Y3Sc3ReTe2 (P-62m)
functional: r2SCAN
Fermi-level DOS projected onto Y 4d orbitals (per eV per Y atom): 0.93
Fermi-level DOS projected onto Sc 3d orbitals (per eV per Sc atom): 0.66
Fermi-level DOS projected onto Re 5d orbitals (per eV per Re atom): 0.49
Fermi-level DOS projected onto Te 5s orbitals (per eV per Te atom): 0.004
Fermi-level DOS projected onto Te 5p orbitals (per eV per Te atom): 0.041

La5Sc4 (I4/mmm)
functional: r2SCAN
Fermi-level DOS projected onto La 5d orbitals (per eV per La atom): 1.20
Fermi-level DOS projected onto La 4f orbitals (per eV per La atom): 0.16
Fermi-level DOS projected onto Sc 3d orbitals (per eV per Sc atom): 1.06